DFT results

BaSrIn2O5 (Cc), +1% uniaxial strain along [100]
functional: r²SCAN
cell volume per atom: 16 Å³ per atom